1. Ni3CdBiS2 (nickel cadmium bismuth sulfide) (R-3m): phonons alone in PBEsol, at 300 K electron MFP at 300 K 7.8 nm
2. Cd2Ge3O8 (C2/m): r2SCAN net spin moment 0.00 μ_B/atom
3. Pd2AsI2 (R3m): PBE mean atomic volume 26.8 Å³ per atom
4. Ba2AcAu3Si3 (barium actinium gold silicide) (Amm2): r2SCAN+rVV10 net spin moment 0.00 μ_B/atom